Computed values

We ran harmonic transition-state theory on RPBE//rev-vdW-DF2 on the reaction H2O* → OH* + H* on Ru(10-15) precovered with 1.8 acac per nm² (1.69 nm² cell, acac: acetylacetonate) and found that its common logarithm of the rate constant of the back reaction in s⁻¹ per site, at 300 °C and unit coverages is -0.7.

We ran HSE06 on r²SCAN geometries on an In atom (bonded to 5 O; 3.99 Å from the defect) at two interstitial H from a split H2 (charge 0; as one H on metal and a hydroxyl; the metals nearest to either H are Zn at 1.7 Å, In at 2.1 Å, In at 2.6 Å, In at 2.8 Å and In at 2.9 Å) in amorphous InZnO_x (In/Zn = 2/1) (remark: such values missed their lab check, which had only other elements; a learned potential made the glass) and found that its ¹¹⁵In C_Q is -213 MHz.

When the band of the Hf-Cl stretch of Cl bonded to Hf (the lower in wavenumber of 2 such; one mode per cell) at the reacting site after the step Si-O-H* + HfCl4 → Si-O-HfCl3* + HCl (earlier: SiCl4 binds at O-H and loses Cl as HCl, then H2O replaces the grafted group's Cl with OH, releasing HCl (three times)) on α-cristobalite SiO$_{2}$(101) surface with 4.9 single silanol groups per nm² (1.6 nm² supercell) is calculated with r²SCAN+rVV10 (remark: such values missed their lab check in r2SCAN+rVV10; the product may have lower forms; less sure, as it couples to atoms that were held), the harmonic vibrational frequency is 321 cm⁻¹ and the vibrational wavenumber in the harmonic approximation with hydrogen exchanged for deuterium is 318 cm⁻¹.

When an adatom of Mg on free-standing monolayer 2H-MoTe2 is calculated with dielectric-dependent range-separated hybrid r²SCAN, the maximum stable charge state is 1 e and the minimum stable charge state is 0.00 e.